First-principles data

According to r2SCAN, an O atom (bonded to 1 In and 3 Zn; to 1 In and 2 Zn without the defect; 3.10 Å from the defect) at an O vacancy (charge +2; the missing O was bonded to 1 In and 2 Ga; nearest metals In at 2.1 Å, Ga at 2.6 Å, Ga at 2.7 Å, Ga at 2.8 Å and Zn at 3.0 Å) in non-crystalline InGaZnO4 (remark: not checked against measurements; a learned potential made the glass; includes a lasting rearrangement of the glass; without the cell's charged background, about 0.2 eV higher per unit of positive charge; with the core hole its sign may differ) has an initial-state chemical shift of the O 1s binding energy from its mean in the defect-free film of -0.17 eV and an O 1s BE shift (initial state only, same atom, defective minus pristine) of 0.51 eV. At the r2SCAN level, an O atom (bonded to 4 In; 2.81 Å from the defect) at an O vacancy holding two H (charge +2; as one H on metal and a hydroxyl; the missing O was bonded to 1 In and 2 Ga; nearest metals Ga at 1.6 Å, In at 2.1 Å, Ga at 2.7 Å, Ga at 3.0 Å and In at 3.2 Å) in amorphous InGaO_x (In/Ga = 1/1) (remark: not checked against measurements; a learned potential made the glass; without the cell's charged background, about 0.2 eV higher per unit of positive charge; with the core hole its sign may differ) shows an initial-state chemical shift of the O 1s binding energy from its mean in the defect-free film of 0.43 eV and an O 1s BE shift (initial state only, same atom, defective minus pristine) of 0.08 eV. At the r2SCAN level, an O atom (bonded to 2 Ga and 2 Zn; 3.11 Å from the defect) at interstitial H (charge -1; as a hydroxyl; nearest metals Ga at 2.3 Å, Zn at 2.3 Å, Zn at 2.4 Å, Zn at 2.6 Å and Zn at 2.7 Å) in amorphous GaZnO_x (Ga/Zn = 1/2) (remark: not checked against measurements; a learned potential made the glass; metals trap two of the electrons, and in HSE06 such forms are almost never as stable as charge +1; includes a lasting rearrangement of the glass; without the cell's charged background, about 0.2 eV higher per unit of positive charge; with the core hole its sign may differ) shows an initial-state chemical shift of the O 1s binding energy from its mean in the defect-free film of 0.20 eV and an O 1s BE shift (initial state only, same atom, defective minus pristine) of -0.70 eV. At the r2SCAN level, an O atom (bonded to 3 In and 1 Zn; 2.69 Å from the defect) at an O vacancy holding two H (charge 0; as two H on metals; the missing O was bonded to 3 In and 1 Zn; nearest metals In at 2.1 Å, In at 2.1 Å, In at 2.1 Å, In at 3.3 Å and In at 3.8 Å) in amorphous InGaZnO_x (In/Ga/Zn molar ratio 4/1/1) (remark: not checked against measurements; a learned potential made the glass; includes a lasting rearrangement of the glass; with the core hole its sign may differ) shows an initial-state chemical shift of the O 1s binding energy from its mean in the defect-free film of 0.36 eV and an O 1s BE shift (initial state only, same atom, defective minus pristine) of 0.54 eV. At the r2SCAN level, an O atom (bonded to 1 Ga and 3 Zn; 3.37 Å from the defect) at interstitial H (charge +1; as a hydroxyl; nearest metals Zn at 2.3 Å, Zn at 2.4 Å, Zn at 2.5 Å, Zn at 2.7 Å and Zn at 2.7 Å) in amorphous GaZnO_x (Ga/Zn = 1/5) (remark: not checked against measurements; a learned potential made the glass; includes a lasting rearrangement of the glass; without the cell's charged background, about 0.2 eV higher per unit of positive charge; with the core hole its sign may differ) shows an initial-state chemical shift of the O 1s binding energy from its mean in the defect-free film of 0.77 eV and an O 1s BE shift (initial state only, same atom, defective minus pristine) of 0.12 eV. According to r2SCAN, an O atom (bonded to 3 In, 1 Ga and 1 Zn; to 2 In, 1 Ga and 1 Zn without the defect; 2.77 Å from the defect) at an O vacancy holding one H (charge -1; as H on metal; the missing O was bonded to 3 In; nearest metals In at 1.5 Å, In at 2.2 Å, Ga at 2.5 Å, In at 2.7 Å and In at 3.5 Å) in amorphous InGaZnO_x (In/Ga/Zn molar ratio 3/1/2) (remark: not checked against measurements; a learned potential made the glass; it may ionize in a larger cell; metals trap two of the electrons, and in HSE06 such forms are almost never as stable as charge +1; includes a lasting rearrangement of the glass; without the cell's charged background, about 0.2 eV higher per unit of positive charge; with the core hole its sign may differ) has an initial-state chemical shift of the O 1s binding energy from its mean in the defect-free film of 0.38 eV and an O 1s BE shift (initial state only, same atom, defective minus pristine) of 0.34 eV. According to r2SCAN, an O atom (bonded to 3 Ga; 3.53 Å from the defect) at interstitial H (charge -1; as a hydroxyl; nearest metals Ga at 2.3 Å, Zn at 2.8 Å, Ga at 3.0 Å, Ga at 3.1 Å and Ga at 3.1 Å) in amorphous GaZnO_x (Ga/Zn = 5/1) (remark: not checked against measurements; a learned potential made the glass; metals trap two of the electrons, and in HSE06 such forms are almost never as stable as charge +1; without the cell's charged background, about 0.2 eV higher per unit of positive charge; with the core hole its sign may differ) has an initial-state chemical shift of the O 1s binding energy from its mean in the defect-free film of -0.23 eV and an O 1s BE shift (initial state only, same atom, defective minus pristine) of 0.03 eV. According to r2SCAN, an O atom (bonded to 3 Ga; 3.24 Å from the defect) at interstitial H (charge +1; as a hydroxyl; nearest metals Ga at 2.4 Å, Ga at 2.6 Å, In at 2.7 Å, Ga at 2.9 Å and Ga at 3.6 Å) in amorphous InGaO_x (In/Ga = 1/5) (remark: not checked against measurements; a learned potential made the glass; without the cell's charged background, about 0.2 eV higher per unit of positive charge; with the core hole its sign may differ) has an initial-state chemical shift of the O 1s binding energy from its mean in the defect-free film of 0.15 eV and an O 1s BE shift (initial state only, same atom, defective minus pristine) of 0.04 eV. According to r2SCAN, an O atom (bonded to 1 In and 3 Zn; 3.57 Å from the defect) at an O vacancy (charge 0; the missing O was bonded to 1 In and 2 Zn; nearest metals In at 1.7 Å, Zn at 1.7 Å, Zn at 2.6 Å, In at 3.5 Å and In at 3.6 Å) in amorphous InZnO_x (In/Zn = 5/1) (remark: not checked against measurements; a learned potential made the glass; with the core hole its sign may differ) has an initial-state chemical shift of the O 1s binding energy from its mean in the defect-free film of -0.17 eV and an O 1s BE shift (initial state only, same atom, defective minus pristine) of 0.11 eV. According to r2SCAN, an O atom (bonded to 4 Zn; 3.46 Å from the defect) at an O vacancy (charge +2; the missing O was bonded to 4 Zn; nearest metals Zn at 2.0 Å, Zn at 2.1 Å, Zn at 2.2 Å, Zn at 2.8 Å and Zn at 3.3 Å) in amorphous InGaZnO_x (In/Ga/Zn molar ratio 1/1/4) (remark: not checked against measurements; a learned potential made the glass; without the cell's charged background, about 0.2 eV higher per unit of positive charge; with the core hole its sign may differ) has an initial-state chemical shift of the O 1s binding energy from its mean in the defect-free film of -0.44 eV and an O 1s BE shift (initial state only, same atom, defective minus pristine) of -0.40 eV. According to r2SCAN, an O atom (bonded to 1 In and 2 Ga; 3.85 Å from the defect) at interstitial H (charge +1; as a hydroxyl; nearest metals Ga at 2.3 Å, Zn at 2.4 Å, Ga at 2.5 Å, Zn at 2.7 Å and Ga at 2.9 Å) in amorphous In-Ga-Zn oxide (In:Ga:Zn = 1:2:1) (remark: not checked against measurements; a learned potential made the glass; without the cell's charged background, about 0.2 eV higher per unit of positive charge; with the core hole its sign may differ) has an initial-state chemical shift of the O 1s binding energy from its mean in the defect-free film of 0.38 eV and an O 1s BE shift (initial state only, same atom, defective minus pristine) of 0.36 eV. According to r2SCAN, an O atom (bonded to 3 In and 1 Zn; 3.73 Å from the defect) at an O vacancy (charge +2; the missing O was bonded to 4 In; nearest metals In at 2.1 Å, In at 2.4 Å, In at 2.5 Å, In at 2.6 Å and Zn at 3.7 Å) in amorphous InGaZnO_x (In/Ga/Zn molar ratio 5/1/3) (remark: not checked against measurements; a learned potential made the glass; without the cell's charged background, about 0.2 eV higher per unit of positive charge; with the core hole its sign may differ) has an initial-state chemical shift of the O 1s binding energy from its mean in the defect-free film of -0.13 eV and an O 1s BE shift (initial state only, same atom, defective minus pristine) of -0.06 eV. At the r2SCAN level, an O atom (bonded to 2 In and 1 Ga; 3.41 Å from the defect) at interstitial H (charge -1; as a hydroxyl; nearest metals In at 2.6 Å, In at 2.8 Å, In at 2.9 Å, Ga at 3.0 Å and In at 3.1 Å) in amorphous In-Ga-Zn oxide (In:Ga:Zn = 2:2:1) (remark: not checked against measurements; a learned potential made the glass; the structure isn't a minimum in HSE06; metals trap two of the electrons, and in HSE06 such forms are almost never as stable as charge +1; includes a lasting rearrangement of the glass; without the cell's charged background, about 0.2 eV higher per unit of positive charge; with the core hole its sign may differ) shows an initial-state chemical shift of the O 1s binding energy from its mean in the defect-free film of 0.08 eV and an O 1s BE shift (initial state only, same atom, defective minus pristine) of 0.36 eV. According to r2SCAN, an O atom (bonded to 2 In and 1 Zn; 2.47 Å from the defect) at an O vacancy (charge +2; the missing O was bonded to 2 In and 2 Zn; nearest metals In at 2.2 Å, Zn at 2.2 Å, Zn at 2.2 Å, In at 2.3 Å and Zn at 3.6 Å) in amorphous InGaZnO_x (In/Ga/Zn molar ratio 5/1/6) (remark: not checked against measurements; a learned potential made the glass; includes a lasting rearrangement of the glass; without the cell's charged background, about 0.2 eV higher per unit of positive charge; with the core hole its sign may differ) has an initial-state chemical shift of the O 1s binding energy from its mean in the defect-free film of 0.21 eV and an O 1s BE shift (initial state only, same atom, defective minus pristine) of 0.58 eV. At the r2SCAN level, an O atom (bonded to 1 In and 2 Ga; 3.88 Å from the defect) at interstitial H (charge -1; as H on metal; nearest metals In at 1.8 Å, In at 1.9 Å, Ga at 2.8 Å, In at 3.4 Å and Ga at 3.5 Å) in amorphous InGaZnO_x (In/Ga/Zn molar ratio 2/1/1) (remark: not checked against measurements; a learned potential made the glass; usually not the lowest form at this charge; without the cell's charged background, about 0.2 eV higher per unit of positive charge; with the core hole its sign may differ) shows an initial-state chemical shift of the O 1s binding energy from its mean in the defect-free film of 0.17 eV and an O 1s BE shift (initial state only, same atom, defective minus pristine) of -0.06 eV. According to r2SCAN, an O atom (bonded to 2 In, 1 Ga and 1 Zn; 3.61 Å from the defect) at interstitial H (charge +1; as a hydroxyl; nearest metals Zn at 2.4 Å, In at 2.4 Å, In at 2.7 Å, In at 2.8 Å and In at 3.0 Å) in amorphous In-Ga-Zn oxide (In:Ga:Zn = 4:2:3) (remark: not checked against measurements; a learned potential made the glass; without the cell's charged background, about 0.2 eV higher per unit of positive charge; with the core hole its sign may differ) has an initial-state chemical shift of the O 1s binding energy from its mean in the defect-free film of 0.51 eV and an O 1s BE shift (initial state only, same atom, defective minus pristine) of 0.23 eV. According to r2SCAN, an O atom (bonded to 3 Ga; to 3 Ga and 1 Zn without the defect; 3.92 Å from the defect) at interstitial H (charge -1; as a hydroxyl; nearest metals Ga at 2.4 Å, Ga at 2.5 Å, In at 2.6 Å, Ga at 2.7 Å and In at 2.9 Å) in amorphous InGaZnO_x (In/Ga/Zn molar ratio 1/4/1) (remark: not checked against measurements; a learned potential made the glass; metals trap two of the electrons, and in HSE06 such forms are almost never as stable as charge +1; includes a lasting rearrangement of the glass; without the cell's charged background, about 0.2 eV higher per unit of positive charge; with the core hole its sign may differ) has an initial-state chemical shift of the O 1s binding energy from its mean in the defect-free film of 0.08 eV and an O 1s BE shift (initial state only, same atom, defective minus pristine) of -0.49 eV. According to r2SCAN, an O atom (bonded to 2 In and 2 Zn; 3.37 Å from the defect) at interstitial H (charge -1; as H on metal; nearest metals Zn at 1.6 Å, Ga at 1.8 Å, In at 3.0 Å, Zn at 3.5 Å and In at 3.5 Å) in amorphous InGaZnO_x (In/Ga/Zn molar ratio 2/1/2) (remark: not checked against measurements; a learned potential made the glass; usually not the lowest form at this charge; includes a lasting rearrangement of the glass; without the cell's charged background, about 0.2 eV higher per unit of positive charge; with the core hole its sign may differ) has an initial-state chemical shift of the O 1s binding energy from its mean in the defect-free film of 0.12 eV and an O 1s BE shift (initial state only, same atom, defective minus pristine) of 0.03 eV. According to r2SCAN, an O atom (bonded to 4 In; 3.63 Å from the defect) at interstitial H (charge +1; as a hydroxyl; nearest metals In at 2.7 Å, In at 2.7 Å, In at 2.8 Å, In at 3.1 Å and In at 3.3 Å) in non-crystalline In2O3 (remark: not checked against measurements; a learned potential made the glass; includes a lasting rearrangement of the glass; without the cell's charged background, about 0.2 eV higher per unit of positive charge; with the core hole its sign may differ) has an initial-state chemical shift of the O 1s binding energy from its mean in the defect-free film of -0.24 eV and an O 1s BE shift (initial state only, same atom, defective minus pristine) of -0.03 eV. At the r2SCAN level, an O atom (neighbours Ga at 1.82 Å (which has 4 O), In at 2.08 Å (5 O), In at 2.13 Å (5 O)) in amorphous InGaO_x (In/Ga = 3/1) (defect-free, quenched sample 3) (remark: not checked against measurements; a learned potential made the glass) shows an initial-state chemical shift of the O 1s binding energy from its mean in the defect-free film of 0.08 eV. At the PBEsol on r²SCAN geometries level, the model's only O atom bonded to three Hf and one Ti in the monoclinic HfO2(001) in a stack of HfO2 (monoclinic, (001) orientation) between TiN(111) electrode layers (remark: atoms' shifts narrowly missed their lab check; one small model of the interface; the shift's zero is unsure by a few tenths of an eV) shows an initial-state O 1s binding-energy shift (relative to the mean line 3 to 5.5 Å from the metal in the monoclinic HfO2(001)) of -0.23 eV. According to r2SCAN, an O atom (neighbours Ga at 1.88 Å (which has 4 O), Ga at 2.02 Å (5 O), In at 2.17 Å (6 O)) in amorphous InGaZnO_x (In/Ga/Zn molar ratio 1/3/2) (defect-free, quenched sample 3) (remark: not checked against measurements; a learned potential made the glass) has an initial-state chemical shift of the O 1s binding energy from its mean in the defect-free film of -0.17 eV. According to r2SCAN, an O atom (bonded to 3 In and 1 Zn; 2.90 Å from the defect) at an O vacancy (charge 0; the missing O was bonded to 3 In and 1 Zn; nearest metals In at 2.0 Å, In at 2.4 Å, Zn at 2.6 Å, In at 2.8 Å and Zn at 3.4 Å) in amorphous In-Zn oxide (In:Zn = 1:1) (remark: not checked against measurements; a learned potential made the glass; with the core hole its sign may differ) has an initial-state chemical shift of the O 1s binding energy from its mean in the defect-free film of 0.20 eV and an O 1s BE shift (initial state only, same atom, defective minus pristine) of -0.12 eV. At the r2SCAN level, an O atom (bonded to 4 In; 3.97 Å from the defect) at interstitial H (charge -1; as a hydroxyl; nearest metals In at 2.5 Å, Zn at 2.7 Å, In at 2.7 Å, In at 2.8 Å and In at 3.1 Å) in amorphous InGaZnO_x (In/Ga/Zn molar ratio 3/1/1) (remark: not checked against measurements; a learned potential made the glass; it may ionize in a larger cell; metals trap two of the electrons, and in HSE06 such forms are almost never as stable as charge +1; includes a lasting rearrangement of the glass; without the cell's charged background, about 0.2 eV higher per unit of positive charge; with the core hole its sign may differ) shows an initial-state chemical shift of the O 1s binding energy from its mean in the defect-free film of 0.20 eV and an O 1s BE shift (initial state only, same atom, defective minus pristine) of 0.01 eV. At the r2SCAN level, an O atom (bonded to 4 In; 2.67 Å from the defect) at an O vacancy holding one H (charge +1; as H on metal; the missing O was bonded to 4 In; nearest metals In at 2.2 Å, In at 2.2 Å, In at 2.3 Å, In at 2.3 Å and In at 3.4 Å) in amorphous InGaZnO_x (In/Ga/Zn molar ratio 10/1/1) (remark: not checked against measurements; a learned potential made the glass; without the cell's charged background, about 0.2 eV higher per unit of positive charge; with the core hole its sign may differ) shows an initial-state chemical shift of the O 1s binding energy from its mean in the defect-free film of 0.01 eV and an O 1s BE shift (initial state only, same atom, defective minus pristine) of 0.34 eV. According to r2SCAN, an O atom (bonded to 2 In and 2 Zn; 2.39 Å from the defect) at interstitial H (charge -1; as H on metal; nearest metals Zn at 1.7 Å, Zn at 1.7 Å, Zn at 1.8 Å, Zn at 2.8 Å and In at 3.2 Å) in amorphous InZnO_x (In/Zn = 1/2) (remark: not checked against measurements; a learned potential made the glass; it may ionize in a larger cell; usually not the lowest form at this charge; without the cell's charged background, about 0.2 eV higher per unit of positive charge; with the core hole its sign may differ) has an initial-state chemical shift of the O 1s binding energy from its mean in the defect-free film of -0.31 eV and an O 1s BE shift (initial state only, same atom, defective minus pristine) of -0.25 eV. According to r2SCAN, an O atom (bonded to 4 Zn; 3.49 Å from the defect) at an O vacancy holding one H (charge +1; as H on metal; the missing O was bonded to 4 Zn; nearest metals Zn at 1.7 Å, Zn at 2.0 Å, Zn at 2.4 Å, Zn at 2.6 Å and Zn at 3.4 Å) in amorphous InZnO_x (In/Zn = 1/3) (remark: not checked against measurements; a learned potential made the glass; includes a lasting rearrangement of the glass; without the cell's charged background, about 0.2 eV higher per unit of positive charge; with the core hole its sign may differ) has an initial-state chemical shift of the O 1s binding energy from its mean in the defect-free film of -0.09 eV and an O 1s BE shift (initial state only, same atom, defective minus pristine) of -0.28 eV. According to r2SCAN, an O atom (bonded to 2 In, 1 Ga and 1 Zn; 3.33 Å from the defect) at an O vacancy (charge 0; the missing O was bonded to 2 In and 2 Zn; nearest metals Zn at 1.7 Å, In at 1.8 Å, In at 2.5 Å, Zn at 2.6 Å and Zn at 3.5 Å) in amorphous InGaZnO_x (In/Ga/Zn molar ratio 1/1/2) (remark: not checked against measurements; a learned potential made the glass; with the core hole its sign may differ) has an initial-state chemical shift of the O 1s binding energy from its mean in the defect-free film of 0.31 eV and an O 1s BE shift (initial state only, same atom, defective minus pristine) of -0.22 eV. At the r2SCAN level, an O atom (bonded to 2 In and 1 Ga; 2.61 Å from the defect) at interstitial H (charge +1; as a hydroxyl; nearest metals Ga at 2.3 Å, Ga at 2.5 Å, In at 2.7 Å, In at 3.1 Å and In at 3.3 Å) in amorphous InGaO_x (In/Ga = 2/1) (remark: not checked against measurements; a learned potential made the glass; includes a lasting rearrangement of the glass; without the cell's charged background, about 0.2 eV higher per unit of positive charge; with the core hole its sign may differ) shows an initial-state chemical shift of the O 1s binding energy from its mean in the defect-free film of -0.30 eV and an O 1s BE shift (initial state only, same atom, defective minus pristine) of -0.12 eV. At the r2SCAN level, an O atom (bonded to 4 In; 3.21 Å from the defect) at an O vacancy (charge 0; the missing O was bonded to 3 In; nearest metals In at 1.7 Å, In at 1.8 Å, In at 2.8 Å, In at 3.3 Å and In at 3.7 Å) in amorphous InZnO_x (In/Zn = 2/1) (remark: not checked against measurements; a learned potential made the glass; with the core hole its sign may differ) shows an initial-state chemical shift of the O 1s binding energy from its mean in the defect-free film of 0.32 eV and an O 1s BE shift (initial state only, same atom, defective minus pristine) of 0.04 eV.